Simulation summary

We ran r2SCAN on YPdGa [Pnma, orthorhombic] and found that its Y 4d partial density of states at the Fermi level per eV per Y atom is 0.64, its Pd 4d partial density of states at the Fermi level per eV per Pd atom is 0.19, its Ga 4s partial density of states at the Fermi level per eV per Ga atom is 0.041 and its Ga 4p partial density of states at the Fermi level per eV per Ga atom is 0.66. When UPdGe [Pnma] is calculated with r2SCAN, the U 6d partial density of states at the Fermi level per eV per U atom is 0.30, the U 5f partial density of states at the Fermi level per eV per U atom is 1.20, the Pd 4d partial density of states at the Fermi level per eV per Pd atom is 0.16, the Ge 4s partial density of states at the Fermi level per eV per Ge atom is 0.011 and the Ge 4p partial density of states at the Fermi level per eV per Ge atom is 0.18. We ran r²SCAN+rVV10 on K2Cu2PuTe4 [C2/m, monoclinic] and found that its Cu 3d partial density of states at the Fermi level per eV per Cu atom is 0.17, its Pu 6d partial density of states at the Fermi level per eV per Pu atom is 0.063, its Pu 5f partial density of states at the Fermi level per eV per Pu atom is 3.09, its Te 5s partial density of states at the Fermi level per eV per Te atom is 0.003 and its Te 5p partial density of states at the Fermi level per eV per Te atom is 0.20. When La3PdPt2Sn3 [P-62m, hexagonal] is calculated with r2SCAN, the La 5d partial density of states at the Fermi level per eV per La atom is 0.35, the La 4f partial density of states at the Fermi level per eV per La atom is 0.054, the Pd 4d partial density of states at the Fermi level per eV per Pd atom is 0.24, the Pt 5d partial density of states at the Fermi level per eV per Pt atom is 0.11, the Sn 5s partial density of states at the Fermi level per eV per Sn atom is 0.071 and the Sn 5p partial density of states at the Fermi level per eV per Sn atom is 0.23. When VMnAs2 [Pnnm, orthorhombic] is calculated with r2SCAN, the V 3d partial density of states at the Fermi level per eV per V atom is 0.77, the Mn 3d partial density of states at the Fermi level per eV per Mn atom is 0.41, the As 4s partial density of states at the Fermi level per eV per As atom is 0.021 and the As 4p partial density of states at the Fermi level per eV per As atom is 0.22. We ran r2SCAN on Ti4VFe3 [P4/mmm, tetragonal] and found that its Ti 3d partial density of states at the Fermi level per eV per Ti atom is 0.54, its V 3d partial density of states at the Fermi level per eV per V atom is 0.82 and its Fe 3d partial density of states at the Fermi level per eV per Fe atom is 0.21. We ran r2SCAN on MgPtAuZn [F-43m, cubic] and found that its Pt 5d partial density of states at the Fermi level per eV per Pt atom is 0.25, its Au 5d partial density of states at the Fermi level per eV per Au atom is 0.067 and its Zn 3d partial density of states at the Fermi level per eV per Zn atom is 0.006. When CaMgAg2Ga2 [P-3m1, trigonal] is calculated with r2SCAN, the Ca 3d partial density of states at the Fermi level per eV per Ca atom is 0.44, the Ag 4d partial density of states at the Fermi level per eV per Ag atom is 0.058, the Ga 4s partial density of states at the Fermi level per eV per Ga atom is 0.034 and the Ga 4p partial density of states at the Fermi level per eV per Ga atom is 0.64.